Zn3SeTe2 in F222 by GGA-PBE (remark: doubtful) -> static dielectric constant 12.0